Simulation summary

[r²SCAN-D4//ωB97X-D3(BJ)] cleavage of the HfCl–NH₃ bond in gas-phase HfCl(NH₃) (remark: not checked against measurements): D_0 = 1.19 eV
[ωB97M-V//ωB97X-D3(BJ)] OsOF₂ → OsOF + F (gas phase) (remark: not checked against measurements): D_0 = 4.71 eV
[CCSD(T)//ωB97X-D3(BJ)] gas-phase dissociation BMeBr2 → BBr2 + CH3 (remark: not checked against measurements): D_0 = 4.43 eV
[B2GP-PLYP-D3(BJ)//ωB97X-D3(BJ)] RhH(CO)₃ → Rh(CO)₃ + H (gas phase) (remark: not checked against measurements): D_0 = 2.96 eV
[r²SCAN-D4//ωB97X-D3(BJ)] the gas-phase dissociation InH2I → InH2 + I (remark: not checked against measurements): D_0 = 3.03 eV
[PBE0-D3(BJ)//ωB97X-D3(BJ)] gas-phase dissociation Rh(hfac) → Rh + hfac, hfac: hexafluoroacetylacetonato (remark: not checked against measurements; a ground state's spin is unsure; an atom's spin-orbit lowering may be too small): D_0 = 3.65 eV
[B2GP-PLYP-D3(BJ)//ωB97X-D3(BJ)] NH₂I → NH₂ + I (gas phase) (remark: not checked against measurements): D_0 = 1.73 eV
[PBE0-D3(BJ)//ωB97X-D3(BJ)] ZrOCl → ZrCl + O (gas phase) (remark: not checked against measurements; a ground state's spin is unsure): D_0 = 7.63 eV
[ωB97M-V//ωB97X-D3(BJ)] gas-phase dissociation Zr(vinyl)Cl3 → Zr(vinyl)Cl2 + Cl (remark: not checked against measurements): D_0 = 4.89 eV
[PBE0-D3(BJ)//ωB97X-D3(BJ)] cleavage of the Zr(NH₂)–NH₂ bond in gas-phase Zr(NH₂)₂ (remark: not checked against measurements; a ground state's spin is unsure): D_0 = 4.32 eV
[ωB97M-V//ωB97X-D3(BJ)] gas-phase dissociation SnMe(NH2)2 → Sn(NH2)2 + CH3 (remark: not checked against measurements): D_0 = 0.85 eV
[ωB97M-V//ωB97X-D3(BJ)] BF₂I → BFI + F (gas phase) (remark: not checked against measurements): D_0 = 7.17 eV